DD-RSH-CAM predicts that the point defect Naᵢ in CdTe has a distance from the Na atom to its nearest neighbour, Cd (charge +1) of 3.03 Å.